First-principles data

DFT (r2SCAN) run on CdIn2GeN4 (space group I-42m), (102) surface finished: surface energy σ = 1.62 J/m^2
DFT (r2SCAN) run on tetragonal NNb4O11Sr4 (space group P4/m), no spin finished: mean atomic volume = 13.1 Å³/atom
DFT (r2SCAN) run on orthorhombic K2Na2NbO12W3 (space group Pmm2), Va_O (q = 0), O-rich finished: defect formation enthalpy ΔHf = 5.97 eV
the study of doping limits (r2SCAN+rVV10, against HSE06's band edges) run on rhombohedral GaHgSbTe (space group R3m) finished: upper limit of the Fermi level under n-type doping, measured down from the CBM = -0.34 eV, p-type dopability limit above the valence band edge = 0.17 eV, higher of the two doping limits, each measured into the gap from its band edge = 0.17 eV
DFT (r2SCAN) run on tetragonal ordered Mg0.75Zn0.25Se (space group I-42m) finished: bulk modulus K = 53 GPa
HSEsol run on triclinic AlGa14NiO24 (space group P1) finished: enthalpy of formation = -2.06 eV per atom
r2SCAN+rVV10 run on trigonal Ge3SeTe2 (space group P-3m1) finished: rigidity modulus = 49 GPa, Young's modulus = 114 GPa
DFT (r2SCAN) run on Li2RhO3 (space group C2/m) finished: enthalpy of formation = -1.60 eV per atom
DFT (r2SCAN) run on Zr4AlC2 (space group Cmcm), interstitial F finished: interstitial fluorine binding energy = 3.67 eV, excess volume of the cell with one added F atom over the pristine cell = 7.2 Å^3, M_tot(host cell + one F atom) − M_tot(host cell) = 0.00 μ_B
DFT (r2SCAN) run on orthorhombic Al2Pd5Si(031) (space group Pbam) finished: vacuum work function = 4.76 eV
DFT (r2SCAN) run on Hf11TiO12N8 (space group Pmm2), neutral N vacancy, N-rich finished: defect formation enthalpy ΔHf = 2.88 eV
r2SCAN+U run on Magnéli phase tetravanadium heptoxide(120) finished: ΔE_H* (anion site) = -0.81 eV
r2SCAN+rVV10 run on trigonal HfSSe (space group P3m1) finished: bulk modulus K = 37 GPa
DFT (r2SCAN) run on orthorhombic CuSn3Sr2 (space group Fmmm) finished: bulk modulus K = 45 GPa
r2SCAN+rVV10 run on rhombohedral Cu3Mn3Te8 (space group R-3m) finished: enthalpy of formation = -0.27 eV per atom
DFT (r2SCAN) run on wurtz-stannite Ag2GeHgS4(110) finished: surface energy σ = 0.21 J/m^2